{"compound": "tetragonal platinum silicide Pt4Si(100) slab", "space_group": "P4/nmm", "system": "3.9 Å thick layer", "method": "DFT-PBEsol", "remark": "doubtful", "electronic DOS in a window of about ±0.2 eV centered on the Fermi energy [states/eV per atom]": 0.814}
{"compound": "tetragonal Ta8Nb intermetallic", "space_group": "I4/mmm", "method": "DFT-PBEsol", "electronic DOS in a window of about ±0.2 eV centered on the Fermi energy [states/eV per atom]": 1.364, "Hill shear modulus [GPa]": 65.19, "isotropic Young's modulus in the Voigt–Reuss–Hill (VRH) scheme [GPa]": 176.8, "C11 [GPa]": 284.1, "C12 [GPa]": 162.7, "C13 [GPa]": 164.8}
{"compound": "tetragonal gold gallium antimonide Au2GaSb", "space_group": "I-42d", "method": "rMS-RPBEl", "electronic DOS in a window of about ±0.2 eV centered on the Fermi energy [states/eV per atom]": 0.392}
{"compound": "monoclinic strontium copper manganese telluride SrCuMnTe3(010) slab", "space_group": "P21/m", "system": "6.2 Å thick layer", "method": "DFT-r2SCAN", "electronic DOS in a window of about ±0.2 eV centered on the Fermi energy [states/eV per atom]": 0.235, "spin polarization around the Fermi energy [%]": 94.39, "maximum atom-resolved spin moment [μB]": 4.338}
{"compound": "monoclinic PtSeTe(001) slab", "space_group": "P21/m", "system": "13.6 Å thick layer", "method": "rev-vdW-DF2", "remark": "doubtful", "electronic DOS in a window of about ±0.2 eV centered on the Fermi energy [states/eV per atom]": 0.371}
{"compound": "monoclinic Ti4TaRu intermetallic", "space_group": "C2/m", "system": "(010) surface, 4.5 Å thick layer", "method": "optB88-vdW", "electronic DOS in a window of about ±0.2 eV centered on the Fermi energy [states/eV per atom]": 1.550}
{"compound": "hexagonal iridium boride Ir2B3(10-10) slab", "space_group": "P63/mmc", "system": "5.4 Å thick layer", "method": "DFT-HSE06", "electronic DOS in a window of about ±0.2 eV centered on the Fermi energy [states/eV per atom]": 0.097}
{"compound": "tetragonal calcium iridium nickel phosphide CaIrNiP2(100) slab", "space_group": "I-4m2", "system": "7.9 Å thick layer", "method": "r2SCAN+rVV10", "electronic DOS in a window of about ±0.2 eV centered on the Fermi energy [states/eV per atom]": 0.403}
{"compound": "trigonal Ir2Rh7 intermetallic", "space_group": "P-31m", "method": "DFT-PBEsol", "electronic DOS in a window of about ±0.2 eV centered on the Fermi energy [states/eV per atom]": 1.194, "Hill shear modulus [GPa]": 190.1, "isotropic Young's modulus in the Voigt–Reuss–Hill (VRH) scheme [GPa]": 475.2, "C11 [GPa]": 595.3, "C12 [GPa]": 189.9, "C13 [GPa]": 163.8}
{"compound": "cubic PdAgZn2 intermetallic", "space_group": "Fm-3m", "system": "(110) surface, 4.3 Å thick layer", "method": "DFT-HSE06", "remark": "doubtful", "electronic DOS in a window of about ±0.2 eV centered on the Fermi energy [states/eV per atom]": 0.248}
{"compound": "IrPd5", "space_group": "P-6m2", "system": "(11-20) surface, 4.1 Å film", "method": "DFT-PBEsol", "electronic DOS in a window of about ±0.2 eV centered on the Fermi energy [states/eV per atom]": 1.904}
{"compound": "rhombohedral Co3Zn intermetallic", "space_group": "R-3m", "system": "(10-10) surface, 5.8 Å thick layer", "method": "HSEsol", "electronic DOS in a window of about ±0.2 eV centered on the Fermi energy [states/eV per atom]": 0.252, "spin polarization around the Fermi energy [%]": 11.46, "maximum atom-resolved spin moment [μB]": 2.227}
{"compound": "monoclinic Ba2Sr6Ca intermetallic", "space_group": "C2/m", "system": "(001) surface, 11.9 Å thick layer", "method": "DFT-HSE06", "electronic DOS in a window of about ±0.2 eV centered on the Fermi energy [states/eV per atom]": 1.282}
{"compound": "orthorhombic CaNiIn2 intermetallic", "space_group": "Cmcm", "method": "vdW-DF3-opt2", "electronic DOS in a window of about ±0.2 eV centered on the Fermi energy [states/eV per atom]": 0.463}
{"compound": "tetragonal Ru2CoCuAl4 intermetallic", "space_group": "P4mm", "method": "DFT-PBEsol", "electronic DOS in a window of about ±0.2 eV centered on the Fermi energy [states/eV per atom]": 0.499, "spin polarization around the Fermi energy [%]": 5.10, "Hill shear modulus [GPa]": 98.89, "isotropic Young's modulus in the Voigt–Reuss–Hill (VRH) scheme [GPa]": 251.4, "C11 [GPa]": 274.9, "C12 [GPa]": 140.3}
{"compound": "tetragonal YAu2 intermetallic", "space_group": "I4/mmm", "system": "(001) surface, 4.5 Å thick layer", "method": "DFT-r2SCAN", "electronic DOS in a window of about ±0.2 eV centered on the Fermi energy [states/eV per atom]": 0.649}